According to r2SCAN50+SOC, CsTl3Cd2Ti2O8 in #81 (remark: doubtful: it includes the strain energy of another functional's geometry) has a formation energy referenced to the I-4 phases of Cs2CdTiO4 and Tl2CdTiO4 of 2.630 meV atom⁻¹.

At the DFT-PBEsol level, CsTlCdTiO4 in I-4 (remark: doubtful: the cell and its end members may not have kept one structure) shows a formation energy referenced to the I-4 phases of Cs2CdTiO4 and Tl2CdTiO4 of -3.547 meV atom⁻¹.